Calculated properties

An O atom (bonded to 2 In and 1 Zn; 3.60 Å from the defect) at an O vacancy holding one H (charge +1; as H on metal; the missing O was bonded to 3 In and 1 Ga; nearest metals Ga at 1.9 Å, In at 2.2 Å, In at 2.4 Å, In at 2.6 Å and Ga at 3.6 Å) in amorphous InGaZnO4 was studied in r2SCAN (remark: not checked against measurements; a learned potential made the glass; without the cell's charged background, about 0.2 eV higher per unit of positive charge; with the core hole its sign may differ), where its O 1s XPS binding energy shift (initial-state approximation) referenced to the mean of all O sites in the defect-free film equals -0.36 eV and its initial-state oxygen 1s core-electron binding energy minus that of the same atom without the defect equals 0.05 eV.